{"compound": "Cs14Rb4O7 (cesium rubidium oxide)", "space_group": "P-3", "method": "r2SCAN+rVV10", "magnetization M [μ_B/atom]": 0.0}
{"compound": "Cu3AlSi2B12", "space_group": "P4_2/mmc", "method": "r2SCANh", "magnetization M [μ_B/atom]": 0.0}
{"compound": "VO (vanadium oxide)", "space_group": "R-3", "method": "DFT-r2SCAN", "remark": "the magnetic order is undecided", "magnetization M [μ_B/atom]": 0.0}
{"compound": "CuGe3Si", "space_group": "P-3m1", "method": "DFT-r2SCAN", "magnetization M [μ_B/atom]": 0.0}
{"compound": "Cr2B5 (chromium boride)", "space_group": "P-3m1", "method": "DFT-r2SCAN", "remark": "the magnetic order is undecided", "magnetization M [μ_B/atom]": 0.0}
{"compound": "ZnPt3O7 (zinc platinum oxide)", "space_group": "R-3", "method": "DFT-r2SCAN", "magnetization M [μ_B/atom]": 0.0}
{"compound": "CuPtO2 (copper platinum oxide)", "space_group": "I-4m2", "method": "r2SCAN+U", "magnetization M [μ_B/atom]": 0.0}
{"compound": "Mg3B3C3Bi", "space_group": "R3", "method": "DFT-r2SCAN", "magnetization M [μ_B/atom]": 0.0}
{"compound": "BaLaThTe3 (barium lanthanum thorium telluride)", "space_group": "P3m1", "method": "DFT-r2SCAN", "magnetization M [μ_B/atom]": 0.0}
{"compound": "CoO2 (cobalt oxide)", "space_group": "Pa-3", "method": "DFT-r2SCAN", "magnetization M [μ_B/atom]": 0.3}
{"compound": "CrMnSi4", "space_group": "Cmmm", "method": "DFT-r2SCAN", "magnetization M [μ_B/atom]": 0.0}
{"compound": "Hf4N3", "space_group": "I-43m", "method": "DFT-r2SCAN", "magnetization M [μ_B/atom]": 0.0}